DFT results

amorphous Mg0.7Hf0.3O0.95N0.24 on 4H-SiC by r2SCAN (remark: a learned potential made the glass) => insulator density 5.596 g/cm³, optical dielectric constant of the insulator 3.796